First-principles data

Al vacancy near the interface of Si3N4 on the polar faces of Al0.25Ga0.75N, 1.4 Å into the Al0.25Ga0.75N from interface 2, the N face, (000-1), of Al0.25Ga0.75N against Si3N4, at a site bonded to 4 N
functional: TASK
remark: one site in one model; a metastable level in HSE06; includes a wider rearrangement of the stack; not converged with the cell's size; the same calculation in HSE06 missed its lab check
trap energy ET − EV for the +1/-2 transition, with respect to the Al0.25Ga0.75N valence band: 1.18 eV

N_O near the SiO2/Al0.25Ga0.75N polar-face interfaces, 1.2 Å into the amorphous SiO2 from interface 2, the N face, (000-1), of Al0.25Ga0.75N against SiO2, at a site bonded to 2 Si
functional: HISS
remark: one site in one model; includes a wider rearrangement of the stack; not converged with the cell's size; the same calculation in HSE06 missed its lab check
trap energy ET − EV for the +2/+1 transition, with respect to the Al0.25Ga0.75N valence band: 0.87 eV
trap energy ET − EV for the +1/-1 transition, with respect to the Al0.25Ga0.75N valence band: 2.71 eV